Formula; Space group; Functional; Result; experiment
alpha-SrSiO3; -; r2SCAN; "calculated density 3.65 g/cc; energy relative to the most stable decomposition products -57 meV per atom; cohesive energy E_c 6.25 eV per atom"; density 3.65 g/cm³ (monoclinic)
calcium copper oxide CaCu2O4; I4_1/a; r2SCAN; "calculated density 5.02 g/cc; energy relative to the most stable decomposition products -76 meV per atom; cohesive energy E_c 4.54 eV per atom"; -
scandium phosphide Sc7P3; P6_3mc; r2SCAN; "calculated density 3.42 g/cc; energy relative to the most stable decomposition products 9 meV per atom; cohesive energy E_c 4.89 eV per atom; electronic density of states at the Fermi level N(E_F) 0.56 per eV per atom"; -
HfMo2 intermetallic; P6_3/mmc; r2SCAN+rVV10; "calculated density 11.51 g/cc; energy relative to the most stable decomposition products 26 meV per atom; cohesive energy E_c 6.37 eV per atom; electronic density of states at the Fermi level N(E_F) 0.51 per eV per atom"; HfMo2 (phase not stated): density 11.5 g/cm³ (approximate)